Mg_Zr in a stack of (010)-oriented m-ZrO2 between (001)-oriented TiN electrodes with an O excess of 5.5 nm⁻², within the monoclinic ZrO2 layer, d = 3.2 Å from the electrode's outermost plane, interface 1, 7 O neighbours, 9.2×10¹³ cm^-2 / LAK (remark: one site in one model; only its sign was checked against measurements) / shift of the electron barrier (positive if the effective work function rises): 0.20 eV
La on Ru's site in a stack of amorphous HfO2 between Ru(0001) electrodes, 1.0 Å from the terminating plane of the electrode at interface 1, local bonding 1 Hf + 9 Ru, density per area 10.5×10¹³ cm⁻² / LAK (remark: one site in one model; the defect moves or rebonds away from this site; only its sign was checked against measurements) / shift of the electron barrier (positive if the effective work function rises): -0.05 eV
O_i in a TiN(001)/a-SiO2/TiN(001) stack with 1.7 extra O atoms/nm², 2.0 Å from the outermost electrode layer at interface 1, areal density 8.6×10¹³ cm⁻² / LAK (remark: one site in one model; only its sign was checked against measurements) / shift of the electron barrier (positive if the effective work function rises): 0.38 eV
Mo on Al's site in a stack of amorphous Al2O3 between Mo(110) electrodes, 2.3 Å from the electrode's outer plane at interface 1, at a site bonded to 4 O, 8.9×10¹³ per cm² / r²SCAN (remark: one site in one model; the defect moves or rebonds away from this site; includes another atom's leaving its site; includes a wider rearrangement of the stack; only its sign was checked against measurements) / shift of the electron barrier (positive if the effective work function rises): -0.13 eV
interstitial O in a stack of amorphous HfO2 sandwiched between W(110) electrodes, with an excess of 6.2 O per nm², within the electrode, d = 3.4 Å from interface 1, 8.8×10¹³ cm^-2 / HSE (remark: one site in one model; includes a wider rearrangement of the stack; only its sign was checked against measurements) / shift of the electron barrier (positive if the effective work function rises): -0.04 eV
V_O defect in the Ti3AlC(001)–m-HfO2(001)–Ti3AlC(001) sandwich, 2.0 Å from the terminating plane of the electrode at interface 1, local bonding 2 Hf + 1 Ti, density per area 7.5×10¹³ cm⁻² / GGA-PBEsol (remark: one site in one model; the oxide holds a little charge at the Fermi level; only its sign was checked against measurements) / shift of the electron barrier (positive if the effective work function rises): 0.12 eV
Cl on O's site in a stack of amorphous HfO2 between Pt(111) electrodes, 2.1 Å from the terminating plane of the electrode at interface 1, local bonding 2 Hf + 1 Pt, density per area 9.9×10¹³ cm⁻² / HSE (remark: one site in one model; includes another atom's leaving its site; includes a wider rearrangement of the stack; another form of the defect shifts it differently; run without spin; only its sign was checked against measurements) / shift of the electron barrier (positive if the effective work function rises): -0.46 eV
substitutional N on the O site in the TiN(111)/m-HfO2(001)/TiN(111) metal–insulator–metal stack, 1.1 Å from the terminating plane of the electrode at interface 1, local bonding 2 Hf + 1 Ti, density per area 6.3×10¹³ cm⁻² / HSE (remark: one site in one model; the defect moves or rebonds away from this site; only its sign was checked against measurements) / shift of the electron barrier (positive if the effective work function rises): -0.02 eV